{"formula": "amorphous InGaZnO4 with a low mass density of 5.53 g cm⁻³", "case": "O atom (of a hydroxyl; neighbours Ga at 1.95 Å (which has 4 O), Ga at 2.17 Å (5 O), Zn at 2.20 Å (5 O); H at 0.976 Å; 0.98 Å from the defect) at interstitial H (charge +1; as a hydroxyl; nearest metals Ga at 2.4 Å, Ga at 2.6 Å, Zn at 2.6 Å, Zn at 2.9 Å and Ga at 3.0 Å)", "xc": "LAK on r2SCAN geometries", "remark": "such values missed their lab check; a learned potential made the glass; the sign means little, as η is near 1", "nuclear quadrupole coupling constant C_Q of ¹⁷O [MHz]": -6.39, "electric field gradient asymmetry parameter": 0.88}